DFT results

HSE06 predicts that post-aragonite calcium carbonate (remark: doubtful) has an effective mass of electrons of 3.53 m_e.